Calculated properties

Bi₃SbSe₂Te₄ (space group Cm), two-dimensional structure, 2-layer stack | PBE+D3(BJ) | cleavage energy 0.48 J/m2
matlockite (PbFCl) (space group P4/nmm), (100) surface, 10.2 Å film | PBE | surface energy 0.31 J/m2